* Nb3Rh [Pm-3n]: r2SCAN+rVV10 formation energy -0.31 eV/atom
* SrPdAl [Pbcm]: r²SCAN formation energy -0.67 eV/atom
* La3HfSb5 [P63/mcm]: r2SCAN+rVV10 formation energy -1.22 eV/atom
* NiIrP [F-43m]: r²SCAN formation energy -0.52 eV/atom